Calculated properties

r2SCAN+rVV10 predicts that a Cl atom (in Cl2Ti; bonded to Ti; accepting an H bond from N; one of 2 alike) of the adsorbed product of the step N-TiCl3* + H → N-TiCl2* + HCl (earlier: TiCl4 binds at N-H and loses Cl as HCl) on TiN(111), with a full layer of NH in the places of the next N (coverage 1.08 per nm²) (remark: an idealized termination; the product may have lower forms) has a d(Cl–Ti) of 2.34 Å, a H···A contact length of the accepted hydrogen bond (D = N) of 2.45 Å and a vertical distance above the highest heavy atom of the adsorbate-free surface of 2.8 Å.
r2SCAN+rVV10 predicts that a Cl atom (in Cl3Ti; bonded to Ti, and to La of the surface; accepting 2 H bonds from O; one of 2 alike) of the adsorbed product of the step O-H* + TiCl4 → O-TiCl3* + HCl on hydroxylated hexagonal La2O3(0001) (10.0 OH/nm²) (adsorbed at a surface density of 0.83 × 10¹⁴ per cm²) (remark: one of several forms of this termination; the surface is metastable, as it has a lower form; the product may have lower forms) has a d(Cl–Ti) of 2.40 Å, a Cl(adsorbate)-La(surface) bond distance of 3.31 Å, a shortest H···acceptor distance among hydrogen bonds accepted from O of 2.46 Å and a vertical distance above the highest heavy atom of the adsorbate-free surface of 1.4 Å.